DFT-LDA gives Sc$_3$Zn$_2$Ge [P$\bar{3}$m1] an average volume per atom of 17.1 Å^3/atom.

DD-RSH-CAM gives Ca3SeC3 [P-6m2] (+1% biaxial strain in the (0001) plane) a computed direct gap E$_g$,dir of 2.998 eV.